DFT results

compound	symmetry	system	functional	remark	result
gas-phase dissociation SnMe3Et⁺ → SnMe2Et + CH3⁺	-	-	ωB97M-V//ωB97X-D3(BJ)	not checked against measurements	dissociation energy at 0 K 4.60 eV
bare Cu(111) slab	-	surface Cu atom (bonded to 9 Cu, and to Zr of the adsorbate; 0.3 Å below the adsorbate-free surface's top heavy atom) beside intact adsorbed ZrBr4, at a coverage of 1.14/nm²	RPBE ΔSCF on r2SCAN+rVV10 geometries	its lab check passed, but had no case like this	core-level Cu 2p3/2 binding energy (from the Fermi level, calibrated to one measured line) 933.32 eV; core-level Cu 2p3/2 binding-energy shift (relative to the substrate's own line) 0.51 eV
amorphous indium gallium zinc oxide (In:Ga:Zn = 2:1:2 in atomic ratio) with interstitial oxygen	-	at a site where it rests at charge 0 as a peroxide ion, with O bonded to Ga at 1.98 Å, In at 2.24 Å, and O bonded to Zn at 1.95 Å, Zn at 1.99 Å, Fermi level at the conduction band minimum, against ½O2	HISS	a learned potential made the glass; not checked against measurements, and a related check on crystals missed; one site in one model	formation energy (charge 0) 0.72 eV; formation energy (charge -2) -1.77 eV
•N≡Ga3 center near the interface of Al2SiO5 on GaN(0001)	-	interface 2 (Al2SiO5 on N-polar GaN(000-1)), 1.2 Å into the GaN	HSE06 hybrid DFT	one site in one model	net spin moment (charge state -1) 0.00 μB; length of the N atom's shortest bond, to Ga (charge state -1) 1.851 Å; intrinsic atomic orbital (IAO) charge of the N atom (charge state -1) -0.92 e
single Mo adatom at an A step (with a square microfacet) of Rh(111)	-	-	transition-state theory on PBEsol	the same calculation in r2SCAN+rVV10 missed its lab check on barriers; the adatom is metastable, as it's lower once it enters or rearranges the surface	rate per path of hopping along the step's foot (25 °C) 0.014 s⁻¹; rate per path of hopping along the step's foot (100 °C) 11 s⁻¹; rate per path of hopping along the step's foot (250 °C) 23000 s⁻¹; rate per path of hopping along the step's foot (400 °C) 1.6e+06 s⁻¹
non-crystalline In–Ga–Zn oxide with [In]:[Ga]:[Zn] = 3:2:1	-	O atom (bonded to 1 In, 1 Ga and 1 Zn; 2.53 Å from the defect) at an O vacancy holding two H (charge +2; as one H on metal and a hydroxyl; the missing O was bonded to 2 In and 1 Zn; nearest metals In at 1.9 Å, Zn at 2.3 Å, In at 2.6 Å, Ga at 2.9 Å and Ga at 3.3 Å)	r2SCAN meta-GGA	such values missed their lab check; a learned potential made the glass	quadrupole coupling C_Q of ¹⁷O 5.45 MHz; field-gradient asymmetry η 0.15
interstitial hydrogen in amorphous indium zinc oxide (In:Zn = 1:5)	-	realization no. 3 of the 150-atom cell, electron chemical potential at the CBM, atomic reference ½H2	HSE06 (relaxed in HSE06)	a learned potential made the glass; not checked against measurements	formation energy at the most stable site (charge +1) -1.11 eV; formation energy at the most stable site (charge -1, counting only the hydride at -1) 0.20 eV
two-atom system of uncharged H and Ca in free space	-	Ca → H (at rest), vs. E_lab, classical scattering on the repulsive part of V(r), lowest state found	scalar-relativistic r2SCAN	not checked against measurements	nuclear stopping cross section (at 4076 eV) 162 eV Å²; nuclear stopping cross section (at 12228 eV) 206 eV Å²; nuclear stopping cross section (at 40760 eV) 199 eV Å²; nuclear stopping cross section (at 122280 eV) 156 eV Å²
Ga-substituted rutile TiO2 (8-f.u. supercell, 2 Ga_Ti, 1 oxygen vacancy)	-	pseudomorphic (110) film on RuO2, lowest-energy arrangement identified, space group P1, parent rutile axes, a ≤ b	DFT (PBEsol)	the same calculation in PBEsol on the r2SCAN+rVV10 structure missed its lab check; for one orientation of the dopants	optical permittivity along a 6.04; optical permittivity along b 6.20; optical permittivity along c 6.94
vacuum-separated HfO2 (100) slab containing 8 cation planes and constructed from the tetragonal structure (space group P42/nmc)	-	HF adsorbed on both surfaces at 3 per 37 Å² each, indexed to lattice parameters 3.6, 3.6 and 5.2 Å	r2SCAN+rVV10	not checked against measurements; it may have no barrier to the lower form; only metastable	spacing between cation layers 1 and 2 (counted from the surface, mean of both faces) 1.675 Å; spacing between cation layers 2 and 3 (counted from the surface, mean of both faces) 1.845 Å; spacing between cation layers 3 and 4 (counted from the surface, mean of both faces) 1.770 Å; spacing between cation layers 4 and 5 (counted from the surface, mean of both faces) 1.791 Å
two-atom system of uncharged Te and Bi in free space	-	lowest potential curve found, separated-atom asymptote set to zero	scalar-relativistic r2SCAN	not checked against measurements	interaction energy (0.9 Å apart) 605.0 eV; interaction energy (1 Å apart) 385.1 eV; interaction energy (1.1 Å apart) 247.8 eV
β-Si3N4 (0001) facet functionalized with NH2 at 6.0/nm² and NH at 6.0/nm²	-	surface N atom (bonded to 2 H and Si, and to Hf of the adsorbate; donating an H bond to N; 0.2 Å above the adsorbate-free surface's top heavy atom) beside the adsorbed product of the step N-Hf(NMe2)3* + N2H4 → N-Hf(NMe2)2(NHNH2)* + HNMe2 (earlier: Hf(NMe2)4 binds at N-H and loses NMe2 as HNMe2), at a coverage of 0.67/nm²	PBEsol ΔSCF on r2SCAN+rVV10 geometries	its lab check passed, but had no case like this; the product may have lower forms	core-level N 1s binding energy (from the vacuum level of the adsorbate-free surface, calibrated to one measured line) 402.21 eV; core-level N 1s binding-energy shift (relative to the substrate's own line) 1.65 eV
ALD surface step Ti(N(CH3)2)* → Ti* + N(CH3)2* on the Si/Ti-terminated Ti5Si3(0001) slab	-	-	rev-vdW-DF2	the program warned about an electronic state	Ti-N distance in the transition state (breaking bond) 3.44 Å; magnitude of the transition state's imaginary frequency (rigid slab) 44 cm-1; net Bader charge on the adsorbate in the transition state 0.33 e; zero-point correction to the forward barrier 0.02 eV
CuAl2	I4/mcm	B trapped at a vacancy of Al, B next to 4 Al and 4 Cu	r2SCAN+rVV10 on rescaled r2SCAN geometries	not checked against measurements	binding energy of interstitial B to the vacancy (positive if they attract, without zero-point energy) 0.61 eV; binding energy of interstitial B to the vacancy (positive if they attract, with zero-point energy from r2SCAN) 0.63 eV
IrAl	No. 221	fluorine interstitial, 1 bar F2 atmosphere, in the absence of compound formation	r2SCAN meta-GGA	not checked against measurements; the real crystal is probably full of vacancies, unlike this ideal one	log10 of the solubility in F atoms per host atom (100 °C) -30.7; log10 of the solubility in F atoms per host atom (400 °C) -18.7; log10 of the solubility in F atoms per host atom (800 °C) -13.0
SiF(CH3)3 adsorbed on the W (110) facet	-	-	rev-vdW-DF2	-	shortest bond from adsorbate F to surface W 2.35 Å; C-Si bond length within the adsorbate 1.86 Å; Si-F bond length within the adsorbate 1.68 Å
non-crystalline In–Ga–Zn oxide with [In]:[Ga]:[Zn] = 4:1:1	-	O atom (bonded to 2 In and 1 Ga; 3.39 Å from the defect) at an O vacancy holding one H (charge +1; as H on metal; the missing O was bonded to 2 In and 2 Ga; nearest metals Ga at 1.8 Å, Ga at 2.0 Å, In at 2.3 Å, In at 2.4 Å and Ga at 3.4 Å)	r2SCAN meta-GGA	not checked against measurements; a learned potential made the glass; without the cell's charged background, about 0.2 eV higher per unit of positive charge; with the core hole its sign may differ	initial-state O 1s binding-energy shift (relative to its element's mean in the defect-free film) -0.69 eV; initial-state O 1s binding-energy shift (relative to the same atom without the defect) 0.22 eV
C2/m CuAl(010)/Cl/C2/m CuAl(010) junction with 7.4 Cl atoms/nm²	-	sequence from the lowest layer up, close-packed atomic rows parallel to each other	RPBE	the same calculation in r2SCAN missed its lab check; an idealized interface; the parted faces rebuild; a small or negative work is unsure; a lower structure may exist	work of separation (at the weakest cut) -0.07 J/m²
[B(C3H3O4)(OH)2(H2O)] in aqueous solution	-	tetrahedral, singlet, ligand bound by 1 carboxyl O, protonated at carboxyl O; ligand, in any protonation state: malonate	ωB97M-V/SMD//B3LYP-D4 with no outer waters	-	Wiberg bond order from B to the ligand's carboxyl O 0.69; Wiberg bond order from B to hydroxide 0.92; Wiberg bond order from B to water 0.46
bare amorphous InGaZnO4 substrate	-	surface Zn atom (bonded to 3 O, and to Cl of the adsorbate; 1.7 Å below the adsorbate-free surface's top heavy atom) beside reacted SiH2Cl2 (split into ClH2Si (on O and Zn) and Cl (on Ga)), at a coverage of 0.86/nm²	r2SCAN on r2SCAN+rVV10 geometries	one small patch, and a learned potential made the glass; other products may be lower	Bader charge of Zn (ground state) 1.29 e; Bader charge of Zn (with the core hole, counting its charge) 1.87 e
a regular Ga-O bond near the interface of amorphous HfO2 on amorphous InGa3Zn2O8	-	2.2 Å into the amorphous InGa3Zn2O8 from interface 1, total charge 0, reaction: Ga-O + H2O → Ga-OH + H-O	HISS	one path at one site in one model; an end point may not be fully relaxed; may include a change elsewhere in the stack; not checked against measurements	forward barrier 0.54 eV; reverse barrier 0.43 eV; reaction energy (final less initial state) 0.11 eV
[Ga(H2P2O7)(H2O)4]+ in water	-	octahedral, singlet, ligand bound by 2 phosphoryl O, protonated at phosphoryl O ×2; ligand, in any protonation state: pyrophosphate	B3LYP-D4/C-PCM with no outer waters	-	O-H bond length of the most positive H 0.974 Å; zero-point energy 407.7 kJ/mol; coordination number of Ga 6
β-gallium oxide	-	molybdenum substituting for gallium, Wyckoff position 4i, 4-fold coordinated by O, average bond length 1.85 Å	r2SCAN with HSE06 band edges	an unsure finite-size correction	zero phonon line (electron capture at charge +3) 2.43 eV; relaxation energy (electron capture at charge +3) 1.02 eV; mean phonon energy (electron capture at charge +3) 83 meV; classical barrier to nonradiative capture (electron capture at charge +3) 0.48 eV; emission width at 300 K (electron capture at charge +3) 0.71 eV
Ru(0001)-(2×2) with 0.25 ML of O in hcp sites	-	C atom (bonded to O and 3 C) of intact adsorbed tBuOH, at a coverage of 0.99/nm²	RPBE ΔSCF on r2SCAN+rVV10 geometries	not checked against measurements; the hole is probably overscreened in this small cell	core-level C 1s binding-energy shift (relative to C bonded to O and 3 C in gaseous tBuOH, after adding the adsorbate-free surface's work function) -0.49 eV
molybdenum disilicide	No. 139	freestanding [110]-oriented nanowire, 0.47 nm in diameter,, 6 atoms per unit cell, composition Mo2Si4	r2SCAN meta-GGA	not checked against measurements; partly reconstructed from the ideal cut; magnetic here, unlike the bulk, perhaps spuriously	excess energy over the bulk crystal (0 K) 1.527 eV/atom; excess energy per nominal surface area (0 K) 2.17 J/m²
amorphous Al2O3 with 7.2 OH per nm²	-	reaction MoCl5 → MoCl4* + Cl* at a full inhibitor layer of ethanethiol (bound by EtSH + OH* → C2H5S* + H2O; 4.5 per nm²), 1.11 nm² cell	optB88-vdW//r2SCAN+rVV10	not checked against measurements; from a constrained structure, not a true saddle; one patch of a glass that a learned potential made; the slab has a lower form	transition-state energy (relative to the separated reactants) 0.94 eV; activation barrier (from the adsorbed state) 2.21 eV; shift of the transition-state energy by the inhibitor (inhibited less uninhibited surface, each at its best site) 2.52 eV
non-crystalline In–Ga–Zn oxide with [In]:[Ga]:[Zn] = 3:1:1	-	In atom (bonded to 5 O; to 6 O without the defect; 1.69 Å from the defect) at an O vacancy (charge 0; the missing O was bonded to 2 In and 1 Zn; nearest metals In at 1.7 Å, Zn at 1.8 Å, In at 1.9 Å, In at 3.3 Å and Zn at 3.3 Å)	HSE06 on r2SCAN geometries	such values missed their lab check, which had only other elements; a learned potential made the glass; it may ionize in a larger cell; includes a lasting rearrangement of the glass	quadrupole coupling C_Q of ¹¹⁵In 254 MHz
dried amorphous SiO2, with strained, exposed Si and 1.4 free OH per nm²	-	reaction HfCl4 → HfCl3* + Cl* at a full inhibitor layer of aniline (bound by aniline → C6H6N* + H*; 1.4 per nm²), 1.45 nm² cell	rev-vdW-DF2//r2SCAN+rVV10	not checked against measurements; one patch of a glass that a learned potential made; the slab has a lower form	reaction energy (from the separated reactants to the adsorbed products) -0.41 eV
monoclinic (P21/c) Hf0.75Zr0.25O2 with Sr on 6.25% of the cation sites and compensating vacancies on 3.12% of the O sites	-	stress-free, one quasi-random Hf23Zr7Sr2O62 cell	DFT-LDA	not checked against measurements	shortest edge of the pseudocubic cell 5.064 Å; middle edge of the pseudocubic cell 5.186 Å; longest edge of the pseudocubic cell 5.234 Å
Al/F co-substituted polar orthorhombic Hf0.5Zr0.5O2, Al at 12.5% of the cation sublattice and F at 6.25% of the anion sublattice	-	0 GPa, Hf14Zr14Al4O60F4 quasirandom supercell, single configuration	r2SCAN meta-GGA	a more distorted form of the stress-free polar phase is lower	mean static permittivity (at fixed strain) 25.7; static permittivity along the long axis a (at fixed strain) 19.6; static permittivity along b (at fixed strain) 25.5; static permittivity along the polar axis c (at fixed strain) 32.0
amorphous In-Ga-Zn oxide (In:Ga:Zn = 1:2:1)	-	Ga atom (neighbours O at 1.86, 1.87 and 1.94 Å; H at 2.19 Å; nearest metal Zn at 2.72 Å; 1.88 Å from the defect) with the most spin in its sphere at an O vacancy holding one H (charge 0; as H on metal; the missing O was bonded to 2 In and 1 Ga; nearest metals Zn at 1.7 Å, Ga at 1.9 Å, In at 2.4 Å, In at 2.5 Å and In at 3.8 Å)	LAK on r2SCAN geometries	not checked against measurements; a learned potential made the glass; it may ionize in a larger cell; the isotropic part lacks core polarization; this form is never the stable one in HSE06	isotropic ⁶⁹Ga hyperfine coupling 2714 MHz; principal ⁶⁹Ga hyperfine value (smallest in size) 2651 MHz; principal ⁶⁹Ga hyperfine value (middle in size) 2653 MHz; principal ⁶⁹Ga hyperfine value (largest in size) 2838 MHz
layer-ordered wurtzite AlN with Sc on 50% of cation sites, all in every second (0001) cation layer	-	Al24Sc24N48 cell relaxed to zero stress, P reversal in 48 f.u., lowest-energy path obtained with no constraints imposed	r2SCAN+rVV10	not checked against measurements	switching barrier 68.8 meV per formula unit